r²SCAN+rVV10 gives the barium arsenide Ba₃As₂ (I4̄2d, #122) a computed E_g of 0.28 eV.